* Si3Ge3N8 (space group Pm): PBEsol energy of mixing from Si3N4 and Ge3N4 in the P63/m structure 12.33 meV/atom
* SiGe5N8 (space group Pm): PBEsol energy of mixing from Si3N4 and Ge3N4 in the P63/m structure 9.197 meV/atom